{"formula": "gaseous NbF4(NEtMe)⁻", "case": "doublet, anion of: (ethylmethylamido)tetrafluoroniobium", "xc": "ωB97X-D3(BJ)", "length of the shortest bond between central Nb and ligand F [Å]": 1.918, "longest Nb(center)–F(ligand) distance [Å]": 2.001, "r(Nb-N) [Å]": 1.985, "minimum F-Nb-F angle [°]": 89, "maximum F–Nb–F valence angle [°]": 176, "minimum F-Nb-N angle [°]": 91}